Calculated properties

[PBE+rVV10L] WTiO4 (space group Cmmm), +3% uniaxial strain along [010], other dimensions held: DOS within ~0.2 eV of E_F = 0.597 states/eV per atom
[r²SCAN] AuCu2Sn3 (space group Cm), -1.5% biaxial strain in the (001) plane: calculated VBM–CBM gap = 0.0 eV